First-principles data

corundum (aluminum oxide), nitrogen replacing oxygen (N_O), charge +2, spin 1/2, about C1 symmetry, nucleus: Al with 5 O at 1.83 to 1.96 Å and 1 N at 2.11 Å, 2.11 Å from the atom with the most spin / DD-PBE0 on HSE06 geometries (remark: the isotropic part lacks core polarization) / ²⁷Al isotropic hyperfine coupling constant: -15.8 MHz / axial hyperfine coupling constant b of ²⁷Al with A∥ = a + 2b: 2.49 MHz
AlN (aluminum nitride), carbon replacing nitrogen (C_N), charge 0, spin 1/2, about Cs symmetry, nucleus: Al with 3 N at 1.89 Å and 1 C at 1.93 Å, 1.93 Å from the atom with the most spin / HSE06 (remark: the isotropic part lacks core polarization) / ²⁷Al isotropic hyperfine coupling constant: -23.0 MHz / axial hyperfine coupling constant b of ²⁷Al with A∥ = a + 2b: 1.00 MHz